Simulation summary

Within SevenNet-0 (machine-learned potential), ordered Ga0.5Al0.5P (P-4m2) (-2% (001) biaxial strain) is found to have an energy relative to the unstrained structure of 4.929 meV/atom and a mean in-plane normal stress in the tension-positive convention of -1.935 GPa.
antifluorite Rb2Se (Fm-3m) (+2.4% (001) biaxial strain) was studied in PET-MAD-S 1.6 (machine-learned potential), where its energy relative to the unstrained structure equals 4.162 meV/atom and its mean in-plane normal stress in the tension-positive convention equals 0.649 GPa.
Within rev-vdW-DF2, C (R-3m) (-1% (0001) biaxial strain) is found to have an energy relative to the unstrained structure of 7.577 meV/atom and a mean in-plane normal stress in the tension-positive convention of -12.75 GPa.
Within PBE+D4, CdCl2 (R-3m) (+2.4% axial strain in the [11-20] direction) is found to have an energy relative to the unstrained structure of 1.810 meV/atom and a uniaxial tensile stress (negative in compression) of 0.939 GPa.
Within PET-MAD-S 1.6 (machine-learned potential), MgCNi3 (Pm-3m) (+2% biaxial strain in the (001) plane) is found to have an energy relative to the unstrained structure of 8.651 meV/atom and a mean in-plane normal stress in the tension-positive convention of 6.134 GPa.
Within MACE-MPA-0 (machine-learned potential), wurtzite SiC (-1.6% (11-20) biaxial strain) is found to have an energy relative to the unstrained structure of 9.259 meV/atom and a mean in-plane normal stress in the tension-positive convention of -8.986 GPa.
Within CHGNet 0.3.0 (machine-learned potential), CuAu-ordered Ga0.5Al0.5As (+0.8% axial strain in the [001] direction) is found to have an energy relative to the unstrained structure of 0.104 meV/atom and a uniaxial tensile stress (negative in compression) of 0.083 GPa.
Within PET-OMAD-S (machine-learned potential), CdAs2O6 (P-31m) (+2.25% axial strain in the [0001] direction) is found to have an energy relative to the unstrained structure of 2.324 meV/atom and a uniaxial tensile stress (negative in compression) of 2.925 GPa.
half-Heusler LiZnP (-1% axial strain in the [001] direction) was studied in PET-MAD-S 1.6 (machine-learned potential), where its energy relative to the unstrained structure equals 0.585 meV/atom and its uniaxial tensile stress (negative in compression) equals -1.192 GPa.
Within PET-OMAD-S (machine-learned potential), α-GeTe (R3m) (+2.4% (0001) biaxial strain) is found to have an energy relative to the unstrained structure of 6.602 meV/atom and a mean in-plane normal stress in the tension-positive convention of 1.649 GPa.
MgZnO2 (R-3m) (+3% biaxial strain in the (0001) plane) was studied in rigid-ion Morse (force field), where its energy relative to the unstrained structure equals 17.83 meV/atom and its mean in-plane normal stress in the tension-positive convention equals 9.744 GPa.
AlH3 (R-3c) (ε_biax = +2% in the (10-10) plane, all other strains zero) was studied in PBE, where its energy relative to the unstrained structure equals 1.894 meV/atom and its mean in-plane normal stress in the tension-positive convention equals 1.641 GPa.
ordered Mg0.5Zn0.5S0.5Se0.5 (P3m1) (-1.5% (0001) biaxial strain) was studied in WC, where its energy relative to the unstrained structure equals 3.195 meV/atom and its mean in-plane normal stress in the tension-positive convention equals -1.527 GPa.
Within PBEsol, beta-cristobalite SiO2 (I-42d) (ε_biax = +3% in the (001) plane, all other strains zero) is found to have an energy relative to the unstrained structure of 3.355 meV/atom and a mean in-plane normal stress in the tension-positive convention of 1.290 GPa.
rutile GeO2 (+1% (001) biaxial strain) was studied in PBE+D3(BJ), where its energy relative to the unstrained structure equals 1.894 meV/atom and its mean in-plane normal stress in the tension-positive convention equals 3.047 GPa.
Within PET-OMat-S (machine-learned potential), HfPtSi (F-43m) (+2.4% (001) biaxial strain) is found to have an energy relative to the unstrained structure of 16.49 meV/atom and a mean in-plane normal stress in the tension-positive convention of 5.520 GPa.
Within Vashishta (force field), zinc-blende InP (F-43m) (+2% biaxial strain in the (111) plane, other dimensions held) is found to have an energy relative to the unstrained structure of 10.04 meV/atom and a mean in-plane normal stress in the tension-positive convention of 3.021 GPa.
Within PET-OMAD-S+D3(BJ) (machine-learned potential), zincblende BeSe (F-43m) (under uniaxial strain of +1.5% in the [111] direction, other dimensions fixed) is found to have an energy relative to the unstrained structure of 1.875 meV/atom and a uniaxial tensile stress (negative in compression) of 2.456 GPa.
Within WC, β-Li3N (-3% axial strain in the [1-100] direction) is found to have an energy relative to the unstrained structure of 3.105 meV/atom and a uniaxial tensile stress (negative in compression) of -4.014 GPa.
Within PET-MAD-S 1.6 (machine-learned potential), fluorite-type CoSi2 (under uniaxial strain of +1.5% in the [001] direction, other dimensions fixed) is found to have an energy relative to the unstrained structure of 1.719 meV/atom and a uniaxial tensile stress (negative in compression) of 2.972 GPa.
InAlO3 (R3m) (-0.5% biaxial strain in the (0001) plane) was studied in PET-OMAD-S+D3(BJ) (machine-learned potential), where its energy relative to the unstrained structure equals 0.602 meV/atom and its mean in-plane normal stress in the tension-positive convention equals -1.816 GPa.
CaO (+3% axial strain in the [001] direction) was studied in PBEsol, where its energy relative to the unstrained structure equals 6.748 meV/atom and its uniaxial tensile stress (negative in compression) equals 5.086 GPa.
MgO (-1.2% (001) biaxial strain) was studied in rigid-ion Morse (force field), where its energy relative to the unstrained structure equals 2.942 meV/atom and its mean in-plane normal stress in the tension-positive convention equals -4.250 GPa.
Within MACE-MPA-0 (machine-learned potential), alpha′-Ag3In (Pm-3m) (-0.5% (001) biaxial strain) is found to have an energy relative to the unstrained structure of 0.167 meV/atom and a mean in-plane normal stress in the tension-positive convention of -0.284 GPa.